DFT results

alpha-Si$_3$N$_4$, +3.6% shear strain between [0001] and [11-20]
functional: GFN1-xTB (tight binding)
remark: doubtful
hole effective mass (harmonic mean over directions): 2.480 m0

TiRhCoGe (R3m)
functional: PET-OMat-S (machine-learned potential)
volume: 13.7 Å³ per atom